First-principles data

## first Si-N cleavage intermediate (silicon nitride cluster model Si(NH2)F2-N(SiH3)2, etchant H3PO4, aqueous), 3 further explicit waters, etchant at 1 mol/L, associative path; at this point: adduct
B3LYP-D4/C-PCM results
angle between the new bond and the bond to the leaving group: 88 degrees